Calculated properties

SrPt$_{2}$Al$_{2}$ (I4/mmm, no. 139) by GGA-PBEsol → ΔH$_{f}$ -1.0 eV/atom
CaCrF$_{6}$ (R$\bar{3}$, no. 148) by r2SCAN+U → ΔH$_{f}$ -3.3 eV/atom
Ti2W5Co (P4/mmm) by r²SCAN → ΔH$_{f}$ -0.1 eV/atom
LiMgSn (P63/mmc) by r2SCAN+rVV10 → ΔH$_{f}$ -0.2 eV/atom
ScZrRe (I4mm, no. 107) by r2SCAN+rVV10 → ΔH$_{f}$ -0.1 eV/atom
ZnHfZrN$_{3}$ (R3m, no. 160) by r²SCAN → ΔH$_{f}$ -1.4 eV/atom
PtBe2 (I4/mmm) by GGA-PBE → ΔH$_{f}$ -0.5 eV/atom
ScSiS (P4/nmm, no. 129) by GGA-PBEsol → ΔH$_{f}$ -1.3 eV/atom
LiBi$_{2}$O$_{5}$ (C2/c, no. 15) by r²SCAN → ΔH$_{f}$ -1.2 eV/atom
1T-hafnium(IV) sulfide (P$\bar{3}$m1, no. 164) by r2SCAN+rVV10 → ΔH$_{f}$ -1.8 eV/atom
TiFe$_{3}$ (Fm$\bar{3}$m, no. 225) by r²SCAN → ΔH$_{f}$ -0.1 eV/atom
Nb2NS2 (P-3m1) by optB86b-vdW → ΔH$_{f}$ -1.2 eV/atom
PdPt (P6$_{3}$/mmc, no. 194) by r²SCAN → ΔH$_{f}$ 0.0 eV/atom
Y2AlSi2 (Immm) by GGA-PBE → ΔH$_{f}$ -0.7 eV/atom
SnAs (tin monoarsenide) (F$\bar{4}$3m, no. 216) by r2SCAN+rVV10 → ΔH$_{f}$ 0.2 eV/atom
UO$_{3}$ (uranic oxide) (P$\bar{3}$m1, no. 164) by r2SCAN+rVV10 → ΔH$_{f}$ -3.1 eV/atom [observed: UO3 (orthorhombic): formation enthalpy = -1223.8 kJ/mol (298 K)]